At the ωB97M-V//r2SCAN+rVV10 level, the reaction O-H* + Hf(OtBu)4 → O-Hf(OtBu)3* + tBuOH (Hf(OtBu)4 = tetrakis(tert-butoxo)hafnium) at a full inhibitor layer of trimethoxy(propyl)silane (bound by Si(nPr)(OMe)3 + H* → SiC5H13O2* + CH4O; 2.8 per nm²), less one molecule per cell, on amorphous SiO2 with 4.1 OH per nm² (1.45 nm² cell) (remark: not checked against measurements; crowded by its periodic images; one patch of a glass that a learned potential made; the slab has a lower form) shows an energy barrier with respect to the adsorbed state of 1.43 eV. According to rev-vdW-DF2//r2SCAN+rVV10, the reaction H* + H* → H2(g) (recombinative desorption) at the two atoms of one dimer (Si-H and Si-H) on otherwise uncovered Si(001)-2×1 surface, one C atom buried just below the reacting site (2.36 nm² cell) (remark: r2SCAN+rVV10 missed its lab check on barriers; a lower path may exist) has a barrier height of 2.47 eV and a reverse reaction barrier relative to the adsorbed product state of 0.55 eV. According to ωB97M-V//r2SCAN+rVV10, the reaction C2H3O2* + H* → CH4 + CO2* at a full inhibitor layer of acetic acid (bound by AcOH + NH2* → C2H3O2* + NH3; 4.3 per nm²) on a-Si3N4 surface bearing 4.3 NH2 groups and 4.3 NH groups per nm² (1.16 nm² cell) (remark: r2SCAN+rVV10 missed its lab check on layers' densities and losses; its edge-sharing tetrahedra may be unusually reactive; one patch of a glass that a learned potential made; the slab has a lower form) has an activation energy E_a of 4.15 eV, a reaction energy to the adsorbed products of 0.36 eV, an energy change of reaction, with the gaseous product released from the surface of 0.49 eV and a desorption energy of the gaseous by-product of 0.13 eV. According to optB88-vdW//r2SCAN+rVV10, the reaction MoO2Br2 → MoOBr2* + O* on clean Ru(0001) (1.01 nm² cell) (remark: r2SCAN+rVV10 missed its lab check on barriers; a higher saddle may lie on the way; a lower path may exist; a structure isn't fully relaxed; the adsorbed molecule has a nearly broken bond) has an energy barrier with respect to the adsorbed state of 1.39 eV. At the rev-vdW-DF2//r2SCAN+rVV10 level, the reaction NH3(g) → NH2* + H* (dissociative adsorption) at the two atoms of one dimer (bare Ge and bare Ge) on Si(001)-(2×1) with all other surface sites capped by H (2.36 nm² cell) (remark: r2SCAN+rVV10 missed its lab check on barriers) shows an activation energy with respect to the adsorbed reactant of 1.22 eV, an apparent barrier referenced to separated reactants of 0.20 eV and a reverse barrier of 1.13 eV. At the ωB97M-V//r2SCAN+rVV10 level, the reaction Ge2H6(g) + H* → GeH3* + GeH4(g) (exchange with a surface group; the two bonds swap partners) at a surface Si atom on Si(001)-(2×1)-H surface with the in-plane lattice strained −3.0% from its unstrained value (2.22 nm² cell) (remark: not checked against measurements; a lower path may exist) shows an activation energy with respect to the adsorbed reactant of 3.15 eV, an apparent barrier referenced to separated reactants of 2.72 eV, a reverse reaction barrier relative to the adsorbed product state of 3.12 eV and an overall reaction barrier, maximum energy rise from any state to a subsequent state, including product desorption of 3.15 eV. At the r2SCAN+rVV10 level, the reaction OH* + BuSH → SBu* + H2O (BuSH = butanethiol) on W native oxide, modeled as a-WO3 with 4.1 OH/nm² (1.46 nm² cell) (remark: this method missed its lab check on barriers; from a constrained structure, not a true saddle; one patch of a glass that a learned potential made) shows an energy barrier with respect to the adsorbed state of 1.34 eV and a transition-state energy referenced to the reactants at infinite separation of 0.45 eV. At the ωB97M-V//r2SCAN+rVV10 level, the reaction AsH3(g) → AsH2* + H* (dissociative adsorption; AsH2 goes to the Ga atom and H to the As atom) at two top atoms that surface each other across a trough (bare Ga and bare As) on unpassivated clean GaAs(110) surface (1.35 nm² cell) (remark: r2SCAN+rVV10 missed its lab check on barriers) shows an activation energy with respect to the adsorbed reactant of 0.74 eV, an apparent barrier referenced to separated reactants of 0.07 eV and a reverse barrier of 0.49 eV. According to ωB97M-V//r2SCAN+rVV10, the reaction Hf(NEtMe)4 → Hf(NEtMe)3* + NEtMe* (Hf(NEtMe)4 = tetrakis(ethylmethylamido)hafnium) on a-Ta2O5 with an OH site density of 4.7 sites/nm² (1.27 nm² cell) (remark: r2SCAN+rVV10 missed its lab check on barriers; crowded by its periodic images; one patch of a glass that a learned potential made; other bonds change too; the slab has a lower form) has an energy barrier with respect to the adsorbed state of 0.75 eV. According to optB88-vdW//r2SCAN+rVV10, the reaction SiH4 → SiH3* + H* on clean p(2×2)-reconstructed Ge(100) surface with asymmetric dimers (1.28 nm² cell) (remark: r2SCAN+rVV10 missed its lab check on barriers; a lower path may exist) has an energy barrier with respect to the adsorbed state of 0.74 eV and a transition-state energy referenced to the reactants at infinite separation of 0.40 eV. At the r2SCAN+rVV10 level, the reaction O-InMe2* + H2O → O-InMe(OH)* + CH4 (co-reactant's ligand exchange; following O-H* + InMe3 → O-InMe2* + CH4; the grafted In is bonded to one O and one OH of the surface) on hydroxylated wz-ZnO(0001) with 5.6 bridging OH per nm² (1.08 nm² cell) (remark: this method missed its lab check on barriers; the polar slab has an unscreened field) shows an activation energy with respect to the adsorbed reactant of 1.06 eV, an apparent barrier referenced to separated reactants of -0.15 eV and a reverse reaction barrier relative to the adsorbed product state of 1.44 eV. According to RPBE//r2SCAN+rVV10, the ligand transfer F* + SiCl2(CH3)2 → Cl* + SiFCl(CH3)2, which hands Cl to a top Ga atom (originally bonded to 5 F) on fivefold-coordinated site on GaF3(01-12) (2.01 nm² cell) (remark: r2SCAN+rVV10 missed its lab check on barriers) has a reaction barrier with respect to the adsorbed reactant of 0.64 eV, an energy of the TS referenced to the separated reactants of 0.77 eV and an activation energy of the reverse reaction, measured from the adsorbed products of 0.69 eV. At the RPBE//r2SCAN+rVV10 level, the reaction Hthd → C11H19O2* + H* (in which further bonds part too; Hthd = 2,2,6,6-tetramethyl-3,5-heptanedione (enol)) on clean W(110) (1.48 nm² cell) (remark: r2SCAN+rVV10 missed its lab check on barriers) shows an energy barrier with respect to the adsorbed state of 0.66 eV and a transition-state energy referenced to the reactants at infinite separation of 0.79 eV. At the r2SCAN+rVV10 level, the reaction O-H* + O-TiCl3* → (O)2TiCl2* + HCl (later ligand exchange; following O-H* + TiCl4 → O-TiCl3* + HCl; the grafted Ti is bonded to one O and two OH of the surface) on hydroxylated α-Al2O3(0001), with 15.3 bridging OH per nm² (1.37 nm² cell) (remark: this method missed its lab check on barriers) shows a barrier height of 1.08 eV, a reverse reaction barrier relative to the adsorbed product state of 0.29 eV and an overall reaction barrier, maximum energy rise from any state to a subsequent state, including product desorption of 1.38 eV. According to r2SCAN+rVV10, the etch step XeF2(g) → F (on 3 Ti) + XeF (near the surface, with no covalent bond to it) (XeF2 breaking its Xe-F bond) on bare TiN(111), ending in Ti (0.93 nm² cell) (remark: not checked against measurements; no saddle was found; r2SCAN+rVV10's magnetism here may be an artefact) has an activation energy from the initial state of 0.00 eV. According to optB88-vdW//r2SCAN+rVV10, the reaction OH* + aniline → NHPh* + H2O on GaN(0001) fully covered by OH and H2O in a 3:1 ratio, one per top Ga site (1.05 nm² cell) (remark: r2SCAN+rVV10 missed its lab check on barriers; other bonds change too; the polar slab has an unscreened field; the slab has a lower form) has an energy barrier with respect to the adsorbed state of 1.27 eV and a transition-state energy referenced to the reactants at infinite separation of 0.44 eV.